r2SCAN-D4//ωB97X-D3(BJ) predicts that electron-impact dissociative attachment of MoCl4(OH) gas forming MoCl3(OH) and Cl⁻ (remark: not checked against measurements) has a thermodynamic threshold (T = 0 K) of -1.08 eV. r2SCAN-D4//ωB97X-D3(BJ) gives the gas-phase dissociative electron attachment e⁻ + Ir(C5Me5)(CO) → Ir(CO) + C5Me5⁻ (remark: not checked against measurements; a ground state's spin is unsure) a thermodynamic threshold (T = 0 K) of 2.16 eV. r2SCAN-D4//ωB97X-D3(BJ) predicts that the gas-phase dissociative ionization e⁻ + BiMe → Bi + CH3⁺ + 2 e⁻ (remark: not checked against measurements) has a thermodynamic threshold (T = 0 K) of 11.81 eV. B2GP-PLYP-D3(BJ)//ωB97X-D3(BJ) predicts that O-atom loss on electron ionization of gaseous SnOBr2 (products: SnBr2⁺ + O + 2 e⁻) (remark: not checked against measurements) has a thermodynamic threshold (T = 0 K) of 11.86 eV. ωB97M-V//ωB97X-D3(BJ) gives the gas-phase dissociative electron attachment e⁻ + SiMe2(OiPr) → SiMe(OiPr) + CH3⁻ (remark: not checked against measurements) a thermodynamic threshold (T = 0 K) of 2.02 eV. CCSD(T)//ωB97X-D3(BJ) gives the gas-phase dissociative electron attachment e⁻ + BMe(OMe) → B(OMe) + CH3⁻ (remark: not checked against measurements) a thermodynamic threshold (T = 0 K) of 2.22 eV. B2GP-PLYP-D3(BJ)//ωB97X-D3(BJ) predicts that the gas-phase dissociative ionization e⁻ + YMe2 → YMe + CH3⁺ + 2 e⁻ (remark: not checked against measurements) has a thermodynamic threshold (T = 0 K) of 12.10 eV. CCSD(T)//ωB97X-D3(BJ) gives the gas-phase ion-pair formation e⁻ + BH2(vinyl) → BH(vinyl)⁺ + H⁻ + e⁻ (remark: not checked against measurements) a thermodynamic threshold (T = 0 K) of 10.66 eV. PBE0-D3(BJ)//ωB97X-D3(BJ) gives the SiH2(NiPr2)⁺ + SiH3⁻ channel in the electron-impact ion-pair dissociation of gas-phase Si2H5(NiPr2) (parent molecule: (diisopropylamino)disilane) (remark: not checked against measurements) a thermodynamic threshold (T = 0 K) of 7.79 eV. PBE0-D3(BJ)//ωB97X-D3(BJ) gives S-atom loss on electron ionization of gaseous ReS3 (products: ReS2⁺ + S + 2 e⁻) (remark: not checked against measurements; a ground state's spin is unsure) a thermodynamic threshold (T = 0 K) of 13.35 eV. PBE0-D3(BJ)//ωB97X-D3(BJ) predicts that the gas-phase dissociative electron attachment e⁻ + ZrF4(py) → ZrF3(py)⁻ (rearranged) + F (py: pyridine) (remark: not checked against measurements) has a thermodynamic threshold (T = 0 K) of 4.76 eV. PBE0-D3(BJ)//ωB97X-D3(BJ) gives the gas-phase dissociative ionization e⁻ + Co(OMe) → Co⁺ + OCH3 + 2 e⁻ (remark: not checked against measurements; a ground state's spin is unsure) a thermodynamic threshold (T = 0 K) of 10.41 eV. r2SCAN-D4//ωB97X-D3(BJ) gives e + Mo(SiH3)F5 → SiH3 + MoF5+ + 2e (dissociative ionization, gas phase) (remark: not checked against measurements) a thermodynamic threshold (T = 0 K) of 10.72 eV. CCSD(T)//ωB97X-D3(BJ) predicts that H-atom loss on electron ionization of gaseous CH2BrI (products: CHBrI⁺ + H + 2 e⁻) has a thermodynamic threshold (T = 0 K) of 12.00 eV. r2SCAN-D4//ωB97X-D3(BJ) predicts that the gas-phase dissociative ionization e⁻ + B(allyl)Cl2 → B(allyl)Cl⁺ + Cl + 2 e⁻ (remark: not checked against measurements) has a thermodynamic threshold (T = 0 K) of 11.68 eV. B2GP-PLYP-D3(BJ)//ωB97X-D3(BJ) gives the IrCl⁺ + OH⁻ channel in the electron-impact ion-pair dissociation of gas-phase IrCl(OH) (remark: not checked against measurements) a thermodynamic threshold (T = 0 K) of 11.16 eV. ωB97M-V//ωB97X-D3(BJ) gives the dissociative (e,2e) reaction of gas-phase GeF leading to F⁺ and atomic Ge (remark: not checked against measurements; an atom's spin-orbit lowering may be too small) a thermodynamic threshold (T = 0 K) of 22.71 eV. CCSD(T)//ωB97X-D3(BJ) gives the dissociative attachment process e + SiF2Cl → Cl + SiF2⁻ in the gas phase (remark: not checked against measurements) a thermodynamic threshold (T = 0 K) of 2.33 eV. PBE0-D3(BJ)//ωB97X-D3(BJ) predicts that the gas-phase dissociative electron attachment e⁻ + GeCl(OEt) → Ge(OEt) + Cl⁻ (remark: not checked against measurements) has a thermodynamic threshold (T = 0 K) of 0.77 eV. r2SCAN-D4//ωB97X-D3(BJ) predicts that e + GaBr3(C2H4) → C2H4 + GaBr3+ + 2e (dissociative ionization, gas phase) (remark: not checked against measurements) has a thermodynamic threshold (T = 0 K) of 10.61 eV. ωB97M-V//ωB97X-D3(BJ) gives the gas-phase dissociative electron attachment e⁻ + Rh(Me-amd)2 → Rh(Me-amd) + Me-amd⁻ (Me-amd: N,N'-dimethylacetamidinato) (remark: not checked against measurements; a ground state's spin is unsure) a thermodynamic threshold (T = 0 K) of 2.18 eV. PBE0-D3(BJ)//ωB97X-D3(BJ) gives the NH2⁺ + Nb + 2e⁻ fragmentation channel of gas-phase Nb(NH2) under electron ionization (remark: not checked against measurements) a thermodynamic threshold (T = 0 K) of 14.89 eV. PBE0-D3(BJ)//ωB97X-D3(BJ) predicts that dissociative ionization of gaseous BOF2 into BOF + F⁺ + 2 e⁻ by electron impact (remark: not checked against measurements) has a thermodynamic threshold (T = 0 K) of 20.65 eV. PBE0-D3(BJ)//ωB97X-D3(BJ) predicts that electron-impact dissociative attachment of TaCl2Br gas forming TaClBr and Cl⁻ (remark: not checked against measurements; a ground state's spin is unsure) has a thermodynamic threshold (T = 0 K) of 1.20 eV. PBE0-D3(BJ)//ωB97X-D3(BJ) predicts that the gas-phase EI fragmentation of Sr(allyl) giving Sr⁺ + allyl• + 2e⁻ (remark: not checked against measurements) has a thermodynamic threshold (T = 0 K) of 7.25 eV. PBE0-D3(BJ)//ωB97X-D3(BJ) gives the gas-phase dissociative ionization e⁻ + AlH(OtBu) → Al(OtBu)⁺ + H + 2 e⁻ (remark: not checked against measurements) a thermodynamic threshold (T = 0 K) of 9.88 eV. r2SCAN-D4//ωB97X-D3(BJ) gives the gas-phase dissociative ionization e⁻ + AsO(OH) → AsO + OH⁺ + 2 e⁻ (remark: not checked against measurements) a thermodynamic threshold (T = 0 K) of 16.89 eV. PBE0-D3(BJ)//ωB97X-D3(BJ) predicts that the dissociative attachment process e + CoO(OH) → O + Co(OH)⁻ in the gas phase (remark: not checked against measurements) has a thermodynamic threshold (T = 0 K) of 3.21 eV. ωB97M-V//ωB97X-D3(BJ) gives the gas-phase dissociative ionization e⁻ + Te(iPr)F → TeF + iPr⁺ + 2 e⁻ (remark: not checked against measurements) a thermodynamic threshold (T = 0 K) of 9.37 eV. ωB97M-V//ωB97X-D3(BJ) predicts that the gas-phase dissociative ionization e⁻ + n-C3F7OCF=CF2 → CF2OCFCF2 + C2F5⁺ + 2 e⁻ (parent molecule: perfluoro(propyl vinyl ether)) has a thermodynamic threshold (T = 0 K) of 13.09 eV. PBE0-D3(BJ)//ωB97X-D3(BJ) predicts that the gas-phase dissociative ionization e⁻ + InMeI → InMe + I⁺ + 2 e⁻ (remark: not checked against measurements) has a thermodynamic threshold (T = 0 K) of 12.15 eV. PBE0-D3(BJ)//ωB97X-D3(BJ) gives the gas-phase dissociative ionization e⁻ + HfF4(NMe3) → HfF3(NMe3) + F⁺ + 2 e⁻ (remark: not checked against measurements) a thermodynamic threshold (T = 0 K) of 24.29 eV.